First-principles data

compound; space group; case; method; remark; result
ligand exchange [Pb(H₂O)₆]²⁺ + H₃SiO₄⁻ ⇄ [Pb(H₃SiO₄)(H₂O)₃]⁺ + 3 H₂O in aqueous medium; -; ligand, in any protonation state: silicate; r2SCAN-D4/SMD//B3LYP-D4 with 12 explicit outer waters; "the same calculation in ωB97M-V/SMD missed its lab check; the method's mean absolute error on like measurements is 1.9 log units"; log10 of the binding constant at 25 °C 3.9
cleavage of iodine from surface-bound SiClI₃, with SiClI₂ and I both staying adsorbed, on C54-TiSi₂(111) terminated by silicon; -; -; harmonic transition-state theory on RPBE//rev-vdW-DF2; the reactant is unbound in this method, so this means little; "log10 of the forward rate constant in s⁻¹ (200 °C) 9.7; log10 of the forward rate constant in s⁻¹ (300 °C) 10.3; log10 of the forward rate constant in s⁻¹ (400 °C) 10.7"
amorphous ternary oxide containing indium and gallium in a mole ratio of 2 to 1; -; In atom (bonded to 4 O at 2.04 to 2.16 Å), no defects, quench #2; LAK on r2SCAN geometries; "such values missed their lab check, which had only other elements; a learned potential made the glass"; quadrupole coupling C_Q of ¹¹⁵In 265 MHz
Ti/C co-substituted wurtzite Al₀.₇₅Sc₀.₂₅N (8.33% of cation sites Ti, 8.33% of anion sites C); -; relaxed lattice parameters and positions (zero stress), one Al₃₂Sc₁₂Ti₄C₄N₄₄ SQS, no configurational averaging; r2SCAN+rVV10; the same calculation in HSE06 missed its lab check; computed band gap (counting any defect levels) 2.69 eV
gaseous Mo(NtBu)2Cl⁺; -; singlet, cation of: bis(tert-butylimido)chloromolybdenum; ωB97X-D3(BJ); -; zero-point energy 6.995 eV
a single Co adatom on Si(111), with one H on each top Si atom; -; -; HSE06+D3(BJ)//r2SCAN+rVV10; "the same calculation in r2SCAN+rVV10 missed its lab check on metal adatoms; the adatom is metastable, as it's lower once it enters or rearranges the surface; it lies within the top layers, so is no ordinary adatom"; adsorption energy from the free atom (negative if bound) -2.126 eV
interstitial hydrogen near the interface between amorphous ZrO₂ and the underlying amorphous Al₂O₃; -; 2.2 Å inside a-Al₂O₃ from interface 1, coordinated by 1 O (q = +1) or 1 Al (q = -1); HISS; "one site in one model; the same calculation in HSE06 missed its lab check"; transition level above valence band of amorphous ZrO2 (+1/-1) 4.61 eV
gaseous Hf(OMe)4(NCMe); -; name: (acetonitrile)tetramethoxohafnium; ωB97X-D3(BJ); -; largest O-Hf-O angle 117 degrees
TiN(100) (clean surface); -; "reaction Ru(EtCp)2 → C14H17Ru* + H* (by C-H scission, on the surface's metal atoms; Ru(EtCp)2 = bis(ethylcyclopentadienyl)ruthenium), 1.16 nm² supercell"; rev-vdW-DF2//r2SCAN+rVV10; not checked against measurements; reaction energy (from the separated reactants to the adsorbed products, with the surface annealed) -0.20 eV
one F atom replacing one O atom in a-InGaZnO₄ at a reduced density of 4.75 g/cm³; -; -; HSE06 (relaxed in HSE06); "a learned potential made the glass; not checked against measurements; some of its traps are shallow in r2SCAN, and may ionise in a larger cell"; standard deviation over sites of the transition level (+1/-1) 0.26 eV
precursor complex for the gas-phase NbBr₅ + SiH₂ → Nb(SiH₂Br)Br₄ insertion; -; total electron spin 0; ωB97M-V//ωB97X-D3(BJ); not checked against measurements; enthalpy at 298 K relative to the separated reactants -120.3 kJ/mol
twofold-coordinated N with a dangling bond (bonded to two Si) near the Si₃N₄/Si(111) interface; -; distance from interface 1 into the amorphous Si₃N₄: 0.8 Å; HSE06 hybrid DFT; "one site in one model; one charge is only metastable; the glass itself may hold the carrier; a nearby site is lower; a lower state of another sort isn't counted; this method missed its lab check; includes rebonding"; mass-weighted displacement ΔQ between the charge states (+1/0) 4.9 amu^½ Å
As dangling bond (backed by one Al, one Ga and one In) with added F near the interface of Al2O3 on As-terminated In0.5Ga0.5As(001); -; 1.1 Å deep in In₀.₅Ga₀.₅As, interface 1, top As-terminated In₀.₅Ga₀.₅As(001)/Al₂O₃ interface; HSE06 hybrid DFT; "one site in one model; one charge is only metastable; a lower structure may be missing; the passivant doesn't stay bonded at the defect; the defect moves or rebonds away from this site; this method missed its lab check"; "transition level above valence band of In0.5Ga0.5As (0/-1) 0.79 eV; transition level above valence band of In0.5Ga0.5As (-1/-2) 1.01 eV"
chlorinated monoclinic HfO2(-111), with 2.3 terminal Cl and 6.9 bridging Cl per nm²; -; "surface Hf atom (bonded to 6 O and Cl; 2.9 Å below the surface's top heavy atom; one of 3 alike)"; PBEsol ΔSCF on r2SCAN+rVV10 geometries; "its lab check passed, but had no case like this; less sure for a transition metal in a compound"; core-level Hf 4f7/2 binding-energy shift (relative to the substrate's own line) 0.20 eV
one N2 molecule on free-standing graphene with a six-atom hole (one ring) whose 6 rim atoms are replaced by N; -; -; r2SCAN+rVV10; -; zero-point correction to the energy relative to the free gas (at the transition state for passing through) 0.045 eV
the gas-phase oxidative addition IrH(CO)3 + NH3 → IrH2(NH2)(CO)3; -; -; transition-state theory with Eckart tunneling on ωB97M-V//ωB97X-D3(BJ); "this method missed its lab check on rates; may be far slower at low pressure"; "log10 of the reaction probability per collision (100 °C, high-pressure limit) -21.3; log10 of the reaction probability per collision (200 °C, high-pressure limit) -17.8; log10 of the reaction probability per collision (300 °C, high-pressure limit) -15.4; log10 of the reaction probability per collision (400 °C, high-pressure limit) -13.7"
SiH₃SiH₂SiH₂ adsorbed on the Ni/Si-terminated NiSi(111) surface; -; -; r2SCAN+rVV10//rev-vdW-DF2; the same calculation in rev-vdW-DF2 missed its lab check; formation energy (against SiH4(g) and H2(g)) -1.17 eV
α-quartz SiO2; P3221; Mg on Si's site next to N on O's site, charge +2, spin 1/2, about C1 symmetry, nucleus: N with 2 O at 1.31 to 1.47 Å, part of the defect and with the most spin; DD-PBE0 on HSE06 geometries; -; "isotropic ¹⁴N hyperfine coupling a 51.2 MHz; axial ¹⁴N hyperfine coupling b (A∥ = a + 2b) 48.5 MHz; quadrupole coupling eQVzz/h of ¹⁴N 5.83 MHz; net spin on the atom (in its Voronoi cell) 0.796 electrons"
wurtzite AlN; -; H–H complex (Hᵢ–Hᵢ), charge -1, spin 1/2, about C3v symmetry, nucleus: Al with 4 N at 1.87 to 1.90 Å, 3.67 Å from the atom with the most spin, mean of 3 alike; DD-PBE0 on HSE06 geometries; this charge is never the stable one; "quadrupole coupling eQVzz/h of ²⁷Al -1.31 MHz; net spin on the atom (in its Voronoi cell) 0.003 electrons"
amorphous mixed oxide of indium, gallium and zinc in the atomic proportions 1:3:2; -; O atom (bonded to 1 In, 1 Ga and 2 Zn at 1.89 to 2.25 Å), no defects, quench #7; LAK on r2SCAN geometries; "such values missed their lab check; a learned potential made the glass"; quadrupole coupling C_Q of ¹⁷O 1.52 MHz
amorphous Si3N4 with 4.3 NH2 and 4.3 NH per nm²; -; "bis(cyclopentadienyl)dihydridomolybdenum adsorbed on a full inhibitor layer of acetylacetone (enol) (bound by Hacac + NH2* → C5H7O2* + NH3; 3.4 per nm²), 1.16 nm² cell"; HSE06-D3(BJ)//r2SCAN+rVV10; "not checked against measurements; one patch of a glass that a learned potential made; the slab has a lower form"; molecular adsorption energy (negative if bound) -0.70 eV
gas-phase dissociation HfBr(NMe2)2⁺ → HfBr(NMe2) + NMe2⁺; -; -; ωB97M-V//ωB97X-D3(BJ); "not checked against measurements; the spin-orbit correction may lower a closed shell slightly too much; a ground state's spin is unsure; the ion is taken intact, though it has a lower isomer"; dissociation energy at 0 K 6.69 eV
neutral Ni atom interacting with a neutral Tl atom in vacuum; -; b = 0 trajectory on the lowest electronic state found, as a function of relative translational energy; scalar-relativistic MP2; not checked against measurements; distance of closest approach (at 300 eV) 0.896 Å
Si-O bond cleavage in Si(OH)₃-OH by HF in aqueous solution; -; associative pathway, 2 additional explicit waters, etchant concentration 1 mol/L; LC-ωPBE-D3(BJ)/SMD//B3LYP-D4; this method missed its lab check; "Gibbs energy barrier at 25 °C (largest rise from the reactants or any minimum reached first) 70.0 kJ/mol; log10 of the Eyring rate per bond in s⁻¹ (25 °C, 1 mol/L of etchant) 0.5"
the aqueous cleavage of the Si-N bond of Si(NH2)3-NH2 (a cluster model of silicon nitride) by HF with H3PO4; -; 3 further explicit waters, etchant at 1 mol/L, its parts already together, associative path; r2SCAN-D4/SMD//B3LYP-D4; this method missed its lab check; "Gibbs energy of the reactant complex relative to the separated reactants (25 °C) -43.4 kJ/mol; Gibbs energy of the first transition state relative to the separated reactants (Si-F forms, 25 °C) -16.7 kJ/mol; Gibbs energy of the first intermediate relative to the separated reactants (adduct, 25 °C) -100.3 kJ/mol; Gibbs energy of the second intermediate relative to the separated reactants (adduct, 25 °C) -95.8 kJ/mol; Gibbs energy of the third transition state relative to the separated reactants (Si-O forms and H transfer, 25 °C) -72.5 kJ/mol; Gibbs energy of the third intermediate relative to the separated reactants (adduct, 25 °C) -149.5 kJ/mol"
the gas-phase ligand exchange MoOCl3 + SiH2I2 → MoOCl2I + SiH2ClI; -; -; transition-state theory with Eckart tunneling on PW6B95-D3(BJ)//ωB97X-D3(BJ); not checked against measurements; "log10 of the rate constant in cm³ molecule⁻¹ s⁻¹ (100 °C, high-pressure limit) -18.9; log10 of the rate constant in cm³ molecule⁻¹ s⁻¹ (200 °C, high-pressure limit) -18.3; log10 of the rate constant in cm³ molecule⁻¹ s⁻¹ (300 °C, high-pressure limit) -17.9; log10 of the rate constant in cm³ molecule⁻¹ s⁻¹ (400 °C, high-pressure limit) -17.6"
β-ZrF₄(100) slab with one ZrF₄ unit added; -; reaction Zr(NMe2)* + F* + Ga(NMe2)3(g) → Zr(NMe2)2* + GaF(NMe2)2(g) at the added Zr atom (originally bonded to 6 F), 1.54 nm² surface cell; r2SCAN+rVV10; "not checked against measurements; a state may be metastable"; reaction energy of the ligand's uptake 0.28 eV
CH₃NCH₂(ads) → CH₃NCH(ads) + H(ads) on Si-terminated NiSi₂(111); -; -; rev-vdW-DF2; not checked against measurements; reaction energy (each species adsorbed separately) 0.32 eV
lone yttrium atom on a free-standing one-layer 1H-MoS₂ membrane with a top-side S vacancy dimer; -; -; rev-vdW-DF2 on r2SCAN+rVV10 geometries; "the same calculation in r2SCAN+rVV10 missed its lab check; the top is a crossing of two electronic states"; "energy relative to the free atom (at the transition state for passing through) -0.90 eV; energy relative to an adatom on the pristine sheet (at the transition state for passing through) 1.63 eV"
amorphous MoO₃ with 4.1 × 10¹⁴ OH/cm² (model of Mo native oxide); -; "reaction MoCl5 → MoCl4* + Cl* at a full inhibitor layer of ethanol (bound by EtOH + OH* → C2H5O* + H2O; 3.4 per nm²), less one molecule per cell,, 1.46 nm² periodic slab, gas held at 10 Pa"; transition-state theory on HSE06-D3(BJ)//r2SCAN+rVV10; "not checked against measurements; from a constrained structure, not a true saddle; one patch of a glass that a learned potential made; the product can fall back, so it assumes a further step that takes 1 s; the top may be a constrained point on the way into the layer; with estimated vibrations"; "log10 of the net rate per site in s⁻¹, ignoring competing reactions (250 °C) -0.3; log10 of the net rate per site in s⁻¹, ignoring competing reactions (400 °C) -3.5; log10 of the net rate per site in s⁻¹, ignoring competing reactions (550 °C) -5.5"
aqueous cleavage of the Si-O bond of Si(OH)3-OB(OH)3⁻ (a cluster model of borosilicate glass) by HF with H3O⁺; -; associative mechanism, 3 additional explicit waters, preformed etchant complex at 1 mol/L; r2SCAN-D4/SMD//B3LYP-D4; this method missed its lab check; "Gibbs energy of the reactant complex relative to the separated reactants (25 °C) -40.6 kJ/mol; Gibbs energy of the first transition state relative to the separated reactants (Si-F forms, 25 °C) 7.8 kJ/mol; Gibbs energy of the first intermediate relative to the separated reactants (adduct, 25 °C) -4.9 kJ/mol; Gibbs energy of the second intermediate relative to the separated reactants (adduct, 25 °C) -13.5 kJ/mol; Gibbs energy of the third transition state relative to the separated reactants (H transfer, 25 °C) -8.4 kJ/mol; Gibbs energy of the third intermediate relative to the separated reactants (adduct, 25 °C) -10.8 kJ/mol"
HfZrO₄; Cmmm; F in an interstitial position (Fᵢ); r2SCAN with HSE06 band edges; "a lower state may be missing; the guest may have taken a host atom's site"; highest stable charge 1 e